Calculated properties

When P4/nmm SrHCl(001) on F-43m ZnSe(100) is calculated with r²SCAN+rVV10, the ideal work of separation (W_sep) is 0.487 J/m², the closest atomic contact across the interface is 2.77 Å and the interfacial dipole is -0.569 eV. We ran r²SCAN+rVV10 with HSE06 band edges on cubic Laves phase NdMg2(110) on a cubic BP(110) substrate (remark: this method failed a lab check: a barrier's change between two metals on one substrate; 4f levels left out) and found that its Schottky barrier to the conduction band is 1.31 eV and its Schottky barrier to the valence band is 0.640 eV. We ran r²SCAN+rVV10 on the CdInGaS4 homobilayer and found that its normal stiffness Kn is 45.2 GPa/nm, its interlayer shear stiffness is 8.75 GPa/nm and its interlayer gap between outermost atomic planes is 3.05 Å. We ran r²SCAN+rVV10 with HSE06 band edges on the cubic SrO(100)/orthorhombic InPO4(011) interface and found that its valence-band offset (SrO minus InPO4) is 1.49 eV and its conduction-band offset (SrO minus InPO4) is 1.73 eV. We ran r²SCAN+rVV10 with HSE06 band edges on the hexagonal AlN(10-10)/TiO2(110) (P4_2/mnm) interface and found that its valence-band offset (AlN minus TiO2) is 1.06 eV and its conduction-band offset (AlN minus TiO2) is 3.33 eV. We ran r²SCAN+rVV10 on a film of orthorhombic SiSe2(010) on anti-K2NiF4-type Ca4P2O(101) and found that its ideal work of separation (W_sep) is 0.422 J/m², its closest atomic contact across the interface is 3.06 Å and its interfacial dipole is 0.786 eV. We ran r²SCAN+rVV10 with HSE06 band edges on hexagonal TaSi2(0001) on a hexagonal BN(0001) substrate (remark: this method failed a lab check: a barrier's change between two metals on one substrate) and found that its Schottky barrier to the conduction band is 2.53 eV and its Schottky barrier to the valence band is 2.98 eV. When a film of cubic SrS(100) on orthorhombic MgTe2O5(010) is calculated with r²SCAN+rVV10, the ideal work of separation (W_sep) is 0.663 J/m², the closest atomic contact across the interface is 2.44 Å and the interfacial dipole is -0.870 eV. When a film of tetragonal TaO2(110) on cubic SrTiO3(100) is calculated with r²SCAN+rVV10 (remark: this method failed a lab check: work of separation), the ideal work of separation (W_sep) is 1.88 J/m². When R-3m KYS2(10-14) on R-3m KDyS2(10-14) is calculated with r²SCAN+rVV10, the ideal work of separation (W_sep) is 1.11 J/m², the closest atomic contact across the interface is 2.76 Å and the interfacial dipole is -0.0131 eV. When a film of rhombohedral PdCoO2(0001) on B3 AlSb(111)A, coincidence cell 3 is calculated with r²SCAN+rVV10, the closest atomic contact across the interface is 2.41 Å and the interfacial dipole is 0.192 eV. We ran DFT-r2SCAN on LaBN2 [P-1] and found that its total magnetic moment per atom is 0.00 Bohr magnetons per atom.